FNaNiO4S in C2/c, Ca at the Na position (Ca(Na)), 1/4 substitution
functional: r²SCAN+rVV10
remark: not the ground state; doubtful: it includes the strain energy of another functional's geometry
substitution energy: -1.37 eV

copper zinc tin selenide (Cu2ZnSnSe4) in I-42m, C at the Se position (C(Se)), 1/16 substitution
functional: r²SCAN+rVV10
substitution energy: 3.95 eV

Al2HfTi3 in P-3m1, vanadium at the Hf position, 1/6 substitution
functional: MACE-MPA-0 (machine-learned potential)
substitution energy: 0.67 eV

RhRu4Sc5 in P4/mmm, Nb at the Sc position (Nb(Sc)) (site 2 of 3), 1/20 substitution
functional: rMS-RPBEl
remark: doubtful: it includes the strain energy of another functional's geometry
substitution energy: -0.71 eV

AuGa2 in I4/mmm, Sn at the Ga position (Sn(Ga)), doped at 1 in 16, biaxially strained by -1% in the (001) plane
functional: SCAN+rVV10
remark: doubtful: it includes the strain energy of another functional's geometry
substitution energy: 0.34 eV

Ag2CuPSe4 in I-4, Si at the P position (Si(P)), 1/5 substitution
functional: r²SCAN+SOC
substitution energy: -1.05 eV

SiTeV in P4/nmm, I at the Te position (I(Te)), 1/8 substitution
functional: optPBE-vdW
substitution energy: 0.06 eV

GeO5SnSr in C2/c, Bi at the Ge position (Bi(Ge)), 1/4 substitution
functional: PET-OMat-S (machine-learned potential)
substitution energy: 3.70 eV

Ge4Ni3Y2Zn in P-4m2, In at the Zn position (In(Zn)), 1/4 substitution
functional: HSE06
substitution energy: 0.60 eV

O3SnTi in P-1, Bi at the Sn position (Bi(Sn)), 1/6 substitution
functional: PBEsol
remark: doubtful: it relaxed to a cell whose proportions differ from the given one's by over 8%
substitution energy: 1.69 eV

cupric molybdate-III in P-1, Pd at the Cu position (Pd(Cu)), 1/4 substitution
functional: PBEsol
remark: not the ground state
substitution energy: 0.60 eV

HfS4Sn in P3m1, Nb at the Hf position (Nb(Hf)) (site 1 of 2), 1/6 substitution
functional: rVV10
substitution energy: 2.24 eV

B2GaMg2Rh5 in P4/mbm, Cd at the Ga position (Cd(Ga)), 1/4 substitution
functional: PBEsol
substitution energy: 1.88 eV

HfN5Zr5 in P-1, Sn at the Zr position (Sn(Zr)) (site 3 of 3), 1/15 substitution
functional: TM
remark: doubtful: it includes the strain energy of another functional's geometry
substitution energy: 4.92 eV

Cl6CrCs2Pb in I4/m, Bi at the Pb position (Bi(Pb)), 1/4 substitution
functional: PET-OMat-S (machine-learned potential)
substitution energy: 1.21 eV

AgPt3 in P-6m2, Mg at the Ag position (Mg(Ag)), 1/9 substitution
functional: r2SCAN
substitution energy: -1.70 eV

Ca2GaGeAs in P21/m, Sb substituting for Ge, 1 in 6
functional: r2SCAN
substitution energy: -0.50 eV

Rb2LiInF6 in Fm-3m, K substituting for Rb, 1 in 8
functional: HSE06
remark: doubtful: it includes the strain energy of another functional's geometry
substitution energy: -0.05 eV

Co2RhTi in P4/mmm, Ir at the Rh position (Ir(Rh)), 1/8 substitution
functional: r²SCAN+rVV10
remark: doubtful: a missing or small moment may come from starting with too little spin, or none
substitution energy: -0.31 eV

Ag3Cu4 in I4/mmm, Ni at the Ag position (Ni(Ag)) (12-fold site), 1/15 substitution
functional: PBEsol
substitution energy: 0.65 eV

Zn7S4Se3 in R3m, As substituting for Se (site 1 of 3), 1 in 9
functional: r²SCAN+rVV10
substitution energy: 2.13 eV

In5S7 in C2/m, Se substituting for S (site 3 of 4), 1 in 21
functional: PBEsol
substitution energy: 0.19 eV

Al4Au3SbSr2 in P-4m2, In at the Au position (In(Au)) (4-fold site), 1/12 substitution
functional: PBEsol
substitution energy: 0.63 eV

Al4NiSi2Y2 in C2/m, Co at the Ni position (Co(Ni)), 1/4 substitution
functional: PBEsol
substitution energy: -0.18 eV

GdMnSi in P4/nmm, As at the Si position (As(Si)), 1/8 substitution
functional: PBEsol
substitution energy: -0.64 eV

MgZr4Cu in P4/mmm, Au substituting for Mg, 1 in 4
functional: r²SCAN+SOC
substitution energy: -1.22 eV

Cd5S3Se2 in Cm, P substituting for S (site 1 of 2), 1 in 9
functional: r²SCAN+rVV10
substitution energy: 2.63 eV

Ag2V3 in I4/mmm, Fe at the vanadium position (Fe(V)) (8-fold site), 1/15 substitution
functional: LDA
remark: doubtful: it includes the strain energy of another functional's geometry
substitution energy: 0.10 eV

Al5SnSr5 in P-6m2, Pb at the Al position (Pb(Al)) (3-fold site), 1/20 substitution
functional: PBEsol
substitution energy: -0.44 eV

beta-YPS, Mo at the Si position (Mo(Si)), 1/6 substitution
functional: OFR2
remark: doubtful: it includes the strain energy of another functional's geometry
substitution energy: 4.32 eV

SrPtAs in I41md, K substituting for Sr, 1 in 10
functional: MACE-MPA-0 (machine-learned potential)
substitution energy: 1.97 eV

monteponite (cadmium monoxide), Ge at the Cd position (Ge(Cd)), 1/16 substitution
functional: HSE06
substitution energy: 0.24 eV